Computed values

According to optB88-vdW, a (0 0 1)-oriented Ta5Mo2 surface (#12) (t_film = 21.5 Å) has an electronic DOS in a window of about ±0.2 eV centered on the Fermi energy of 0.868 states/eV per atom.

According to HISS+SOC, a (0 1 0)-oriented Rb4Au2O surface (#12) (t_film = 10.8 Å) has an ionization potential of 3.40 eV.

At the SevenNet-0 (machine-learned potential) level, Nb4VSn2 (#166) shows an elastic constant C44 of 21.18 GPa, a Poisson's ratio (Hill) of 0.414, a polycrystalline P-wave velocity of 4.553 km s⁻¹, a S-wave velocity of the polycrystalline material of 1.747 km s⁻¹ and a θD^el of 222.2 K.

At the DFT-PBEsol level, a substitutional bromine impurity at the sulfur site in In2GeSTe2 (#107) (1 in every 5 substituted) shows a ΔE_sub of -0.28 eV.

According to DFT-PBEsol, a substitutional silver impurity at the platinum site in Fe6PtNi2 (#12) (1 in every 4 substituted) has an electronic DOS in a window of about ±0.4 eV centered on the Fermi energy of 1.016 states/eV per atom, a DOS spin polarization near EF of -21.33 %, a net μ_spin per cell of 66.59 Bohr magnetons and a maximum local spin moment of 2.631 Bohr magnetons.

At the DFT-PBEsol level, SnGe7S2Se4Te2 (I4mm) shows a formation enthalpy of -0.20 eV per atom.

According to DFT-r2SCAN, Na substituting for Sr in SrPd2Ga5 (Immm) (1 in 4) has a ΔE_sub of 1.80 eV.

At the DFT-r2SCAN level, TiWAlC (#187) shows an electronic DOS in a window of about ±0.4 eV centered on the Fermi energy of 0.479 states/eV per atom.